{"compound": "(NO2)BiF6", "space_group": "#65", "method": "r2SCAN+rVV10", "formation energy [eV per atom]": -1.49}